Calculations on the Pb$_{\mathrm{Ta}}$ defect in B-O$_5$Ta$_2$ with DD-RSH-CAM (remark: this method missed its lab check on levels) yield a zero-phonon line (ZPL) for electron capture at q = 0 of 3.80 eV, a reorganisation energy λ for electron capture by a centre of charge 0 of 1.63 eV, a ⟨ħω⟩ (e⁻ capture, initial q = 0) of 49 meV, a lower limit on the Huang–Rhys factor for electron capture by a center of charge 0 of 33.0, a configuration-coordinate crossing-point barrier for electron capture by the 0 charge state of 0.72 eV and a vertical emission energy for radiative electron capture by the 0 state of 2.17 eV. With B3LYP-D4/C-PCM, we obtain for the sixth intermediate in the aqueous cleavage of the Si-N bond of Si(NH2)2(OH)-NHSiH3 (a cluster model of silicon nitride) by acetic acid (3 further explicit waters, etchant at 1 mol/L, associative path; at this point: adduct) a Si–N_LG distance (LG: leaving group) of 2.035 angstrom. With r2SCAN+rVV10, we obtain for aniline adsorbed on hydroxylated bixbyite In2O3(111), with 3.4 bridging OH per nm² (molecular adsorption, coverage 0.56 nm⁻²) (remark: not checked against measurements; a bond of the surface opens) an adsorption energy, negative when adsorption is favourable of -1.66 eV. Calculations on the reaction Si2H6* → 2 SiH3* on Si-terminated tetragonal MoSi2(112) precovered with 12.1 O per nm² (1.24 nm² cell) with harmonic transition-state theory on rev-vdW-DF2 (remark: this method missed its lab check on clean surfaces' barriers; the surface itself rearranges; the layer has a lower arrangement that the search missed; the layer rearranges into a lower form than its reference; may include a further rebuilding of the surface; only an estimate, as no saddle converged) yield a log10 of the forward rate coefficient in s⁻¹ at 200 °C of -10.3, a log10 of the forward rate coefficient in s⁻¹ at 300 °C of -6.5, a log10 of the forward rate coefficient in s⁻¹ at 400 °C of -3.8 and a log10 k$_b$ (s⁻¹ per site, unit coverages) at 300 °C of -3.0. With ωB97M-V//ωB97X-D3(BJ), we obtain for the gas-phase dissociation SiCl3(StBu) → SiCl3 + StBu (remark: not checked against measurements) a D_0 of 3.80 eV. Calculations on atomic fluorine on the bare TiN(100) surface (θ = 0.86 nm⁻²) with RPBE yield a shortest bond from adsorbate F to surface Ti of 1.85 angstrom. With rev-vdW-DF2//r2SCAN+rVV10, we obtain for the reaction O-H* + MoO2Cl2 → O-MoO2Cl* + HCl at a full inhibitor layer of trimethoxy(propyl)silane (bound by Si(nPr)(OMe)3 + H* → SiC5H13O2* + CH4O; 2.5 per nm²) on amorphous HfO$_2$ with 6.7 OH per 100 Å² of surface (supercell area of 1.19 nm²) (remark: not checked against measurements; from a constrained structure, not a true saddle; one patch of a glass that a learned potential made) an E$_{TS}$ relative to the separated reactants of 1.07 eV, a ΔE‡ (from the adsorbed state) of 1.41 eV and an increase in TS energy caused by the inhibitor, relative to the uninhibited surface, each at its best site of 1.87 eV. With B2GP-PLYP-D3(BJ)//ωB97X-D3(BJ), we obtain for the gas-phase ion-pair formation e⁻ + i-C4H10 → tBu⁺ + H⁻ + e⁻ (parent molecule: isobutane) (remark: not checked against measurements) a minimum energy thermochemically required for the reaction at 0 K of 10.18 eV. With ωB97M-V/SMD//B3LYP-D4, we obtain for the third transition state in the aqueous oxidation of the Si-Ge bond of SiH2(OH)-Ge(SiH3)3 (a cluster model of SiGe) by H2O2 (3 further explicit waters, etchant at 1 mol/L, multistep oxidation; at this point: Ge-O forms, Si-Ge breaks, O-O breaks and 2 H transfers) a WBI of the Si–Ge bond to the leaving group of 0.60, a q$_{IAO}$(central Si) of 1.07 e and an IAO partial charge of the leaving germanium atom of -0.31 e. Calculations on an O atom (bonded to 2 In, 1 Ga and 1 Zn at 1.88 to 2.36 Å) in a-InGaZnO$_4$ cooled at a rate of 270 × 10¹² K/s (undefected host, quenched structure no. 7) with r2SCAN with semicore states (remark: such values missed their lab check; a learned potential made the glass) yield a C_Q(¹⁷O) of 2.74 MHz. With HSE06 on r2SCAN geometries, we obtain for an O atom (bonded to 3 Zn; to 1 Ga and 3 Zn without the defect; 3.46 Å from the defect) at an O vacancy (charge +2; the missing O was bonded to 1 In, 1 Ga and 1 Zn; nearest metals Zn at 2.4 Å, In at 2.9 Å, Ga at 3.2 Å, Ga at 3.3 Å and Ga at 3.4 Å) in amorphous oxide with a metal composition of In:Ga:Zn = 1:3:2 (remark: such values missed their lab check; a learned potential made the glass; the sign means little, as η is near 1) a C_Q(¹⁷O) of 2.93 MHz. With r2SCAN ΔSCF, we obtain for the Si$_{\mathrm{B}}$ defect in c-BN (charge -1, atom: N with 3 B at 1.51 to 1.57 Å and 1 Si at 1.69 Å, 1.7 Å from the defect) (remark: such values missed their lab check) a N 1s core-level shift relative to the perfect crystal of -0.76 eV, an initial-state N 1s binding-energy shift with respect to the pristine crystal of -0.72 eV and a final-state term of the N 1s CLS (referenced to the defect-free bulk) of -0.04 eV. With ωB97M(2)//PBE0-D3(BJ), we obtain for the gas-phase reaction PbBr2 → PbBr + Br (remark: spin-orbit coupling is treated only roughly) a reaction enthalpy for bond cleavage at 298 K of 275.1 kJ/mol. With r²SCAN, we obtain for cubic Au [Fm$\bar{3}$m, no. 225] (under [100] uniaxial tensile stress) (remark: past the first instability in r2SCAN) a lowest vibrational frequency of a small supercell strained 10% in tension (rigid translations removed, imaginary shown as negative) of 0.72 THz, a lowest vibrational frequency of a small supercell strained 17.5% in tension (rigid translations removed, imaginary shown as negative) of -0.59 THz and a lowest vibrational frequency of a small supercell strained 27.5% in tension (rigid translations removed, imaginary shown as negative) of -1.46 THz. With r2SCAN+rVV10, we obtain for W(NtBu)2(NMe2)2 adsorbed on bare W(110) (coverage 0.67 per nm², intact) (remark: partly dissociated, with a bond stretched by over 18%; at best metastable, as a reacted form is lower in r2SCAN+rVV10) a surface deformation energy of 0.96 eV, an E$_{def}$(adsorbate) of 7.03 eV, an interaction energy between the deformed adsorbate and the deformed surface of -13.05 eV and a change in nonlocal dispersion energy on adsorption of -1.77 eV. Calculations on the Σ = 3 asymmetrical [1$\bar{1}$0] tilt boundary (441)/(225) in b.c.c. tantalum with RPBE (remark: not checked against measurements; a lower structure may exist; may depend on the cell's size) yield a work of separation of 3.92 J/m^2.